Simulation summary

r2SCAN ΔSCF on r2SCAN+rVV10 geometries predicts that a C atom (in C3H9HfO3; bonded to 3 H and O; C-O 1.45 Å) of reacted Hf(OMe)4 (split into C3H9HfO3 (on O and Si) and CH3O (on Si)) on amorphous SiO2 after drying, with 1.4 free OH/nm² and exposed, strained Si centers (coverage 0.69 × 10¹⁴ cm⁻²) (remark: its lab check passed, but had no case like this; one small patch, and a learned potential made the glass; the surface is metastable, as it has a lower form; other products may be lower) has a core-level C 1s binding energy (from the vacuum level of the adsorbate-free surface, calibrated to one measured line) of 292.79 eV.
RPBE ΔSCF on r2SCAN+rVV10 geometries gives a C atom (bonded to 3 H and C; one of 3 alike) of gaseous (tert-butylimido)tris(dimethylamido)tantalum (Ta(NtBu)(NMe2)3) (free molecule) (remark: its lab check passed, but lacked some of these elements) a core-level C 1s binding energy (from the vacuum level, calibrated to one measured line) of 289.74 eV and a core-level C 1s binding-energy shift (relative to C bonded to 4 H in gaseous CH4) of -1.10 eV.
PBEsol ΔSCF on r2SCAN+rVV10 geometries gives a C atom (bonded to H and 2 C, and to 2 Ru of the surface) of intact adsorbed Ru(EtCp)2 on bare, unpassivated (110) RuAl (coverage 1.00 × 10¹⁴ cm⁻²) (remark: its lab check passed, but had no case like this; partly dissociated, with a bond stretched by over 18%; at best metastable, as a reacted form is lower) a core-level C 1s binding energy (from the Fermi level, calibrated to one measured line) of 284.75 eV.
r2SCAN ΔSCF on r2SCAN+rVV10 geometries gives a C atom (in C6H15O3Si; bonded to 2 H, O and C; one of 3 alike) of reacted Si(OEt)4 (split into C6H15O3Si (on O and Zn) and C2H5O (on Zn)) on bare a-InGaZnO4 (coverage 0.86 × 10¹⁴ cm⁻²) (remark: its lab check passed, but had no case like this; one small patch, and a learned potential made the glass; other products may be lower) a core-level C 1s binding energy (from the vacuum level of the adsorbate-free surface, calibrated to one measured line) of 292.54 eV.
r2SCAN ΔSCF on r2SCAN+rVV10 geometries gives a C atom (in C10H24MoN3; bonded to 3 H and C; one of 6 alike) of reacted Mo(NtBu)2(NMe2)2 (split into C10H24MoN3 (on Mo) and C2H6N (on Mo)) on clean Mo(110) (coverage 0.65 × 10¹⁴ cm⁻²) (remark: its lab check passed, but had no case like this; other products may be lower) a core-level C 1s binding energy (from the Fermi level, calibrated to one measured line) of 284.83 eV.
PBEsol ΔSCF on r2SCAN+rVV10 geometries predicts that a C atom (bonded to 2 H, N and C; one of 6 alike) of gaseous tris(diethylamido)aluminium (Al(NEt2)3) (free molecule) (remark: its lab check passed, but lacked some of these elements) has a core-level C 1s binding energy (from the vacuum level, calibrated to one measured line) of 290.86 eV and a core-level C 1s binding-energy shift (relative to C bonded to 4 H in gaseous CH4) of 0.02 eV.
RPBE ΔSCF on r2SCAN+rVV10 geometries predicts that a C atom (in C9H9O3Ru; bonded to 3 C and Ru; one of 2 alike) of the adsorbed product of the step Ru(dmbd)(CO)3 → C9H9O3Ru* + H* (Ru(dmbd)(CO)3 dissociates at a C-H bond of one of the diene's methyls; dmbd = 2,3-dimethylbutadiene) on Ru(0001), with a quarter layer of O in hcp hollows (2×2) (coverage 0.99 per nm²) (remark: its lab check passed, but had no case like this; the product may have lower forms) has a core-level C 1s binding energy (from the Fermi level, calibrated to one measured line) of 284.67 eV.
r2SCAN ΔSCF on r2SCAN+rVV10 geometries predicts that a C atom (in C2H5; bonded to 2 H and C, and to Si of the surface) of reacted GaEt3 (split into C4H10Ga (on Si) and C2H5 (on Si)) on bare Si(100) slab with p(2×2) dimer buckling (coverage 0.85 × 10¹⁴ cm⁻²) (remark: its lab check passed, but had no case like this; other products may be lower) has a core-level C 1s binding energy (from the vacuum level of the adsorbate-free surface, calibrated to one measured line) of 289.21 eV.
PBEsol ΔSCF on r2SCAN+rVV10 geometries gives a C atom (bonded to 3 H and O; one of 4 alike) of intact adsorbed Sn(OMe)4 on hydroxylated (0001) surface of α-Al2O3 with a bridging OH density of 15.3 nm⁻² (coverage 0.73 × 10¹⁴ cm⁻²) (remark: its lab check passed, but had no case like this) a core-level C 1s binding energy (from the vacuum level of the adsorbate-free surface, calibrated to one measured line) of 290.50 eV.
RPBE ΔSCF on r2SCAN+rVV10 geometries predicts that a C atom (bonded to H and 2 C; C-C 1.39 to 1.40 Å; one of 2 alike) of gaseous trimethoxy(phenyl)silane (SiPh(OMe)3) (free molecule) has a core-level C 1s binding energy (from the vacuum level, calibrated to one measured line) of 289.95 eV and a core-level C 1s binding-energy shift (relative to C bonded to 4 H in gaseous CH4) of -0.89 eV.
r2SCAN ΔSCF on r2SCAN+rVV10 geometries gives a C atom (bonded to 2 H and 2 C; C-C 1.49 to 1.52 Å) of gaseous 1-ethylcyclopentadiene (EtCpH) (free molecule) a core-level C 1s binding energy (from the vacuum level, calibrated to one measured line) of 290.68 eV, a core-level C 1s binding-energy shift (relative to C bonded to 4 H in gaseous CH4) of -0.16 eV, an initial-state part of the C 1s shift (relative to C bonded to 4 H in gaseous CH4) of 0.71 eV and a final-state (screening) part of the C 1s shift (relative to C bonded to 4 H in gaseous CH4) of -0.87 eV.
RPBE ΔSCF on r2SCAN+rVV10 geometries predicts that a C atom (bonded to H, C and N, and to Ti of the surface; one of 2 alike) of intact adsorbed pyridine on bare, unpassivated (100) TiN (coverage 0.86 × 10¹⁴ cm⁻²) (remark: its lab check passed, but had no case like this) has a core-level C 1s binding energy (from the Fermi level, calibrated to one measured line) of 284.96 eV.
HSE06 ΔSCF on r2SCAN+rVV10 geometries predicts that a C atom (bonded to 2 H and 2 C; one of 2 alike) of gaseous tricarbonyl(1,3-cyclohexadiene)ruthenium (Ru(chd)(CO)3) (free molecule) (remark: its lab check passed, but lacked some of these elements) has a core-level C 1s binding energy (from the vacuum level, calibrated to one measured line) of 290.58 eV and a core-level C 1s binding-energy shift (relative to C bonded to 4 H in gaseous CH4) of -0.26 eV.
PBEsol ΔSCF on r2SCAN+rVV10 geometries predicts that a C atom (bonded to 3 C) of gaseous ethylbenzene (PhEt) (free molecule) has a core-level C 1s binding energy (from the vacuum level, calibrated to one measured line) of 290.33 eV and a core-level C 1s binding-energy shift (relative to C bonded to 4 H in gaseous CH4) of -0.51 eV.
HSE06 ΔSCF on r2SCAN+rVV10 geometries gives a C atom (in CH3; bonded to 3 H, and to Ge of the surface) of reacted InMe3 (split into C2H6In (on Ge) and CH3 (on Ge)) on bare Ge(100) slab with p(2×2) dimer buckling (coverage 0.78 × 10¹⁴ cm⁻²) (remark: its lab check passed, but had no case like this; other products may be lower) a core-level C 1s binding energy (from the vacuum level of the adsorbate-free surface, calibrated to one measured line) of 288.57 eV.
PBEsol ΔSCF on r2SCAN+rVV10 geometries predicts that a C atom (bonded to H, 2 C and Mg; one of 5 alike) of intact adsorbed MgCp2 on bare Rh(111) (coverage 1.01 per nm²) (remark: its lab check passed, but had no case like this; partly dissociated, with a bond stretched by over 18%; at best metastable, as a reacted form is lower; a charge-transfer final state, so the main line may lie higher) has a core-level C 1s binding energy (from the Fermi level, calibrated to one measured line) of 284.38 eV.
HSE06 ΔSCF on r2SCAN+rVV10 geometries predicts that a C atom (bonded to H, C and S; one of 2 alike) of intact adsorbed thiophene on hydroxylated m-HfO2(-111) slab with 2.3 singly coordinated and 2.3 bridge-bonded OH groups per nm² of surface (coverage 0.76 × 10¹⁴ cm⁻²) (remark: its lab check passed, but had no case like this) has a core-level C 1s binding energy (from the vacuum level of the adsorbate-free surface, calibrated to one measured line) of 290.15 eV.
r2SCAN ΔSCF on r2SCAN+rVV10 geometries gives a C atom (in C6H7; bonded to 3 H and C) of reacted Pt(MeCp)Me3 (split into C3H9Pt (on Si and Ti) and C6H7 (on Ti)) on bare (001) surface of C54-TiSi2 (coverage 0.64 × 10¹⁴ cm⁻²) (remark: its lab check passed, but had no case like this; the thin slab distorts; the surface is metastable, as it has a lower form; other products may be lower) a core-level C 1s binding energy (from the Fermi level, calibrated to one measured line) of 285.27 eV.
r2SCAN ΔSCF on r2SCAN+rVV10 geometries predicts that a C atom (in a molecule with no bond to the surface; bonded to 2 H and 2 C; one of 2 alike) of intact adsorbed Ru(EtCp)2 on bare, unpassivated (110) NiAl (coverage 1.08 × 10¹⁴ cm⁻²) (remark: its lab check passed, but had no case like this; the hole is probably overscreened in this small cell) has a core-level C 1s binding energy (from the Fermi level, calibrated to one measured line) of 285.23 eV.
HSE06 ΔSCF on r2SCAN+rVV10 geometries predicts that a C atom (bonded to 3 H and O; one of 4 alike) of gaseous tetramethoxygermane (Ge(OMe)4) (free molecule) has a core-level C 1s binding energy (from the vacuum level, calibrated to one measured line) of 292.20 eV and a core-level C 1s binding-energy shift (relative to C bonded to 4 H in gaseous CH4) of 1.36 eV.
PBEsol ΔSCF on r2SCAN+rVV10 geometries gives a C atom (in C13H17HfO; bonded to 3 H and C; one of 2 alike) of the adsorbed product of the step N-H* + Hf(MeCp)2Me(OMe) → N-Hf(MeCp)2(OMe)* + CH4 on Si3N4(0001) (β phase, NH2: 6.0 nm⁻², NH: 6.0 nm⁻²) (coverage 0.67 × 10¹⁴ cm⁻²) (remark: its lab check passed, but had no case like this; the product may have lower forms) a core-level C 1s binding energy (from the vacuum level of the adsorbate-free surface, calibrated to one measured line) of 289.70 eV.
RPBE ΔSCF on r2SCAN+rVV10 geometries predicts that a C atom (in C3H9Si; bonded to 3 H and Si; C-Si 1.89 Å; one of 2 alike) of reacted SiMe3(NHSiMe3) (split into C3H10NSi (on Ta) and C3H9Si (on Ta)) on clean c-TaN(100) with a distorted structure (coverage 0.65 × 10¹⁴ cm⁻²) (remark: its lab check passed, but had no case like this; the thin slab distorts; the surface is metastable, as it has a lower form; the slab is probably too thin, so it may be 0.4 eV off; other products may be lower) has a core-level C 1s binding energy (from the Fermi level, calibrated to one measured line) of 284.43 eV.
PBEsol ΔSCF on r2SCAN+rVV10 geometries predicts that a C atom (in CH3; bonded to 3 H, and to Si of the surface) of reacted AlMe3 (split into C2H6Al (on Ni and Si) and CH3 (on Si)) on clean NiSi(010) (Pnma setting, b the shortest axis) (coverage 0.89 × 10¹⁴ cm⁻²) (remark: its lab check passed, but had no case like this; the thin slab distorts; the surface is metastable, as it has a lower form; other products may be lower) has a core-level C 1s binding energy (from the Fermi level, calibrated to one measured line) of 283.61 eV.
r2SCAN ΔSCF on r2SCAN+rVV10 geometries gives a C atom (in C2H7Si; bonded to 3 H and Si; one of 2 alike) of reacted SiHMe3 (split into C2H7Si (on Al and N) and CH3 (on Al)) on bare, unpassivated (10-10) AlN (coverage 1.08 × 10¹⁴ cm⁻²) (remark: its lab check passed, but had no case like this; other products may be lower) a core-level C 1s binding energy (from the vacuum level of the adsorbate-free surface, calibrated to one measured line) of 289.17 eV.
HSE06 ΔSCF on r2SCAN+rVV10 geometries predicts that a C atom (bonded to H and 2 C) of gaseous hexafluoroacetylacetone (enol) (Hhfac) (isolated molecule) has a core-level C 1s binding energy (from the vacuum level, calibrated to one measured line) of 291.83 eV and a core-level C 1s binding-energy shift (relative to C bonded to 4 H in gaseous CH4) of 0.99 eV.
r2SCAN ΔSCF on r2SCAN+rVV10 geometries gives a C atom (in CH3; bonded to 3 H, and to In of the surface) of reacted GaMe3 (split into C2H6Ga (on P) and CH3 (on In)) on bare, unpassivated (110) InP (coverage 0.68 × 10¹⁴ cm⁻²) (remark: its lab check passed, but had no case like this; other products may be lower) a core-level C 1s binding energy (from the vacuum level of the adsorbate-free surface, calibrated to one measured line) of 287.89 eV.
HSE06 ΔSCF on r2SCAN+rVV10 geometries predicts that a C atom (bonded to 2 C and N) of intact adsorbed aniline on hydroxylated monoclinic ZrO2(-111) surface (4.5 bridging OH/nm²) (coverage 0.75 × 10¹⁴ cm⁻²) (remark: its lab check passed, but had no case like this; a bond of the surface opens) has a core-level C 1s binding energy (from the vacuum level of the adsorbate-free surface, calibrated to one measured line) of 290.67 eV.
r2SCAN ΔSCF on r2SCAN+rVV10 geometries predicts that a C atom (in C4H9O; bonded to 2 H and 2 C; one of 2 alike) of reacted butanal (turned into C4H9O (with H from the slab, on Si)) on H:Si0.5Ge0.5(100)-(2×1) with both atoms of every dimer singly H-terminated (coverage 0.82 × 10¹⁴ cm⁻²) (remark: one random arrangement of the alloy; other products may be lower) has a core-level C 1s binding energy (from the vacuum level of the adsorbate-free surface, calibrated to one measured line) of 289.20 eV.
r2SCAN ΔSCF on r2SCAN+rVV10 geometries gives a C atom (bonded to 3 H and Ga; one of 3 alike) of gaseous trimethylgallium (GaMe3) (free molecule) (remark: its lab check passed, but lacked some of these elements) a core-level C 1s binding energy (from the vacuum level, calibrated to one measured line) of 289.58 eV, a core-level C 1s binding-energy shift (relative to C bonded to 4 H in gaseous CH4) of -1.26 eV, an initial-state part of the C 1s shift (relative to C bonded to 4 H in gaseous CH4) of -0.19 eV and a final-state (screening) part of the C 1s shift (relative to C bonded to 4 H in gaseous CH4) of -1.07 eV.
r2SCAN ΔSCF on r2SCAN+rVV10 geometries predicts that a C atom (in C9H17N2Zr; bonded to 3 H and N; one of 4 alike) of reacted ZrCp(NMe2)3 (split into C9H17N2Zr (on Ir) and C2H6N (on Ir)) on bare Ir(111) (coverage 0.98 per nm²) (remark: its lab check passed, but had no case like this; other products may be lower) has a core-level C 1s binding energy (from the Fermi level, calibrated to one measured line) of 285.19 eV.
HSE06 ΔSCF on r2SCAN+rVV10 geometries gives a C atom (bonded to 3 H and C; one of 8 alike) of gaseous tetraisopropoxozirconium (Zr(OiPr)4) (free molecule) (remark: its lab check passed, but lacked some of these elements) a core-level C 1s binding energy (from the vacuum level, calibrated to one measured line) of 290.18 eV and a core-level C 1s binding-energy shift (relative to C bonded to 4 H in gaseous CH4) of -0.66 eV.